Computed values

BiAl4Sb3 [I-42m, No. 121], H in an interstitial position (H_i) / the study of a defect in HSE06 (with r2SCAN+rVV10's lattice and size correction) / HSE06 donor charge transition level below the conduction band minimum: 0.99 eV / defect acceptor charge transition level (CTL) relative to E<sub>V</sub> from the HSE06 hybrid functional: 0.53 eV / ionisation energy of the defect's deepest level with respect to the nearer band edge (HSE06): 0.53 eV / H⁺ interstitial formation energy at the valence band edge with respect to gas-phase H<sub>2</sub> (HSE06 hybrid functional): 1.28 eV
Be4ZrN4 [Pnma] / r2SCAN meta-GGA / calculated E<sub>g</sub>^dir: 1.95 eV
TiSi<sub>2</sub>O<sub>6</sub> [No. 60] / HSE06 hybrid DFT / calculated E<sub>g</sub>^dir: 5.18 eV
Nb6O [C2/m], (111) surface / r2SCAN meta-GGA / workfunction: 3.52 eV
L10 AgPd [No. 123], (101) surface plane / r2SCAN+rVV10 / workfunction: 4.93 eV
YZrN2 [P4/nmm], (001) surface, slab: large / r2SCAN meta-GGA / adsorption energy E<sub>ads</sub> of H at the r2SCAN level: -0.16 eV
ReBa<sub>2</sub>KO<sub>6</sub> [No. 14] / r2SCAN meta-GGA / E<sub>f</sub>: -2.48 eV per atom
GaSr<sub>4</sub>NaAs<sub>2</sub>Te<sub>3</sub> [No. 15] / HSE06 hybrid DFT / calculated band gap E<sub>g</sub>: 1.89 eV
PtK<sub>3</sub>O<sub>4</sub> [No. 12] / r2SCAN meta-GGA / calculated band gap E<sub>g</sub>: 0.95 eV
Sc<sub>4</sub>SeS<sub>3</sub> [No. 65] / r2SCAN meta-GGA / incompressibility: 100 GPa
LiCsB<sub>2</sub>C<sub>14</sub> [No. 10] / r2SCAN meta-GGA / net magnetization: 0.00 μB per atom
GaSrLiO<sub>3</sub> [No. 9] / HSE06 hybrid DFT / calculated band gap E<sub>g</sub>: 4.78 eV
Co<sub>5</sub>Ti [No. 123], H at an interstitial site / r2SCAN meta-GGA / binding energy of an extra hydrogen atom to the host lattice: 0.13 eV / ΔV<sub>rel</sub>(H_i): 1.0 Å^3 / M<sub>tot</sub>(host cell + one H atom) − M<sub>tot</sub>(host cell): -0.97 μB / loss of net moment upon insertion of a single hydrogen atom: 0.97 μB
Ta<sub>4</sub>GeC<sub>2</sub>Sb<sub>2</sub> [No. 187] / r2SCAN meta-GGA / mean atomic volume: 17.8 Å³ per atom
MnLiO<sub>2</sub> [No. 14] / a search for hops corrected in HSE06 (with a learned potential, which alone relaxed some or all structures) / Li vacancy migration barrier for 3D diffusion (HSE06): 0.91 eV
Si<sub>37</sub>C<sub>35</sub> [No. 156] / r2SCAN meta-GGA / r2SCAN electronic dielectric constant: 6.88
MgLi<sub>2</sub>Se<sub>2</sub> [No. 137] / r2SCAN meta-GGA / r2SCAN electronic dielectric constant: 4.19
Se<sub>2</sub>S [No. 5], (100) surface plane / r2SCAN+rVV10 / surface energy σ: 0.18 J m-2
ReMo<sub>11</sub>Al<sub>8</sub>N<sub>24</sub> [No. 38] / r2SCAN meta-GGA / incompressibility: 286 GPa
Ca<sub>5</sub>H<sub>2</sub>Si<sub>2</sub>O<sub>8</sub> [No. 14] / HSE06 hybrid DFT / calculated band gap E<sub>g</sub>: 5.90 eV
W<sub>3</sub>V<sub>2</sub>O<sub>14</sub> [No. 59], (001) surface plane / r2SCAN+rVV10 / EA (semi-local DFT): 6.87 eV / semilocal ionization energy: 8.15 eV
Pd<sub>6</sub>CaNa<sub>2</sub>KB<sub>2</sub> [No. 191] / r2SCAN meta-GGA / net magnetization: 0.00 μB per atom
Na4Li3Ba8AgTe8F8 [P-42m] / HSE06 hybrid DFT / calculated E<sub>g</sub>^dir: 3.34 eV / calculated E<sub>g</sub> (with SOC): 3.09 eV
Er10ZrCoNi7Bi11 [P1], (100) surface / r2SCAN meta-GGA / r2SCAN molecular adsorption energy of CH<sub>4</sub>: -0.21 eV
CrZn<sub>2</sub>MgN<sub>4</sub> [No. 121] / r2SCAN meta-GGA / net magnetization: 0.00 μB per atom
InPbGe<sub>4</sub>N<sub>7</sub> [No. 159] / r2SCAN meta-GGA / mean atomic volume: 12.9 Å³ per atom
MgPt3TlSb [P63/mmc] / r2SCAN+rVV10 / incompressibility: 131 GPa
Ga<sub>2</sub>CuSi<sub>4</sub>O<sub>12</sub> [No. 4] / r2SCAN+U+rVV10 / mean atomic volume: 11.5 Å³ per atom
Zn<sub>3</sub>MgTe<sub>4</sub> [No. 121], (102) surface plane / r2SCAN meta-GGA / ionization energy: 5.58 eV
HgTa<sub>2</sub>Hf [No. 129] / r2SCAN meta-GGA / modulus of rigidity: 31 GPa / Young's modulus: 87 GPa
BiPb<sub>3</sub>Cd<sub>2</sub> [No. 141], (107) surface plane / r2SCAN meta-GGA / surface energy σ: 0.32 J m-2
LiCdInI4 [Pnma] / HSE06 hybrid DFT / calculated E<sub>g</sub>^dir: 2.68 eV / calculated E<sub>g</sub> (with SOC): 2.43 eV